1. Rh(111)/Sr-ended SrVO3(001): r2SCAN+rVV10 (remark: this method failed its lab check) work of interfacial separation per unit area 1.39 J m⁻², W_adh (upper limit 2 × metal surface energy) 1.39 J m⁻², wetting angle 119 degrees
2. Sc2C(01-11) [P-3m1]/AlGaN2(010) [Pmc21] [wurtzite (10-10)] stack: r2SCAN+rVV10 (remark: this method failed a lab check: work of separation) interface separation energy 2.44 J m⁻²